{"compound": "HoOsB4", "space_group": "Pbam", "method": "r2SCAN", "elastic constant C44 [GPa]": 174, "elastic constant C55 [GPa]": 188, "elastic constant C66 [GPa]": 233}
{"compound": "TlCs3O3", "space_group": "C2/m, No. 12", "method": "r²SCAN+rVV10", "energy above the ground-state hull [meV per atom]": 10, "cohesive energy [eV/atom]": 3.17, "mass per unit volume [g/cm^3]": 6.15, "SOC-corrected formation energy [eV/atom]": -1.272}